## BN (boron nitride) [#216], carbon–carbon defect pair (C_N–C_N), charge -1, spin 1/2, about C2v symmetry, nucleus: B with 3 N at 1.56 to 1.59 Å and 1 C at 1.61 Å, 1.61 Å from the atom with the most spin, mean of 2 alike
r2SCAN on HSE06 geometries results
remark: in a test radical the isotropic part was over 25% off the all-electron value
isotropic hyperfine parameter a for ¹¹B: 39.4 MHz
dipolar hyperfine coupling T of ¹¹B (A∥ = a_iso + 2T): 8.15 MHz